Calculations on Na_Sn in ζ′-Au5Sn (1 in 4) with r2SCAN (remark: doubtful) yield a DOS near EF (about ±0.4 eV) of 0.311 states/eV per atom.
With PBEsol, we obtain for a neutral Sb vacancy (site 1 of 2) in In2PSb [P1] (36-atom cell, from the pure elements) a defect formation enthalpy ΔHf of 2.19 eV.
With PBEsol, we obtain for Rb_Ba in Ba2IrO4 [#139] (1 in 10) a ΔE_sub of 2.78 eV.
With r2SCAN, we obtain for a (100)-cut slab of Hf4Se (about 8 Å thick, with Sn for the outermost Hf) a WF of 4.51 eV.
Calculations on LaH2I [#164] with r²SCAN+D3(BJ) yield a harmonic mean of the directional hole effective masses of 1.478 m₀.
With MS1, we obtain for neutral Vac_Co in TaCoAl2 [#123] (32-atom cell, from the pure elements) (remark: doubtful: it includes the strain energy of another functional's geometry) a defect formation enthalpy ΔHf of 1.32 eV.
With PBEsol+SOC, we obtain for Si_Ge (9-fold site) in LaRh6Ge4 [#187] (12.5% Si) a DOS near EF (about ±0.4 eV) of 0.406 states/eV per atom.
With r²SCAN+SOC, we obtain for Ti5Ru4Cu [#83] a DOS near EF (about ±0.2 eV) of 0.655 states/eV per atom.